Crystal & Symmetry & Method & Energy of mixing from Al4NPAs2 and In4NPAs2 in the Amm2 structure [meV/atom] \\
\hline
In2Al2NPAs2 & Amm2, No. 38 & r²SCAN & -13.47 \\